First-principles data

r2SCAN run on InGa2B2P5 (space group R3m) finished: hole mass (harmonic mean over directions) = 0.329 m_e
HSE06 run on Pb4CdTe3Se2 (space group C2/m) (remark: doubtful) finished: hole mass (harmonic mean over directions) = 0.203 m_e